When the V_O + 2H defect close to the Al2O3/In0.5Ga0.5As(110) interface (0.3 Å inside the amorphous Al2O3 layer, measured from interface 1 with the upper (110) face of In0.5Ga0.5As) is calculated with HISS (remark: one site in one model; one charge is only metastable; the glass itself may hold the carrier; includes a wider rearrangement of the stack; the same calculation in HSE06 missed its lab check), the ε(+2/0) − E_VBM, In0.5Ga0.5As is 1.18 eV.